Calculated properties

Sr2Ti6O11N2 (Cm) | r²SCAN | n-type DOS effective mass: 2.7 m₀ | conduction band effective density of states N_c at 300 K: 1.1e+20 cm^-3 | energy of the next conduction band above the lowest one: 0.26 eV | m_h*: 12 m₀ | valence-band density-of-states effective mass: 14 m₀ | effective valence band density of states (300 K): 1.2e+21 cm^-3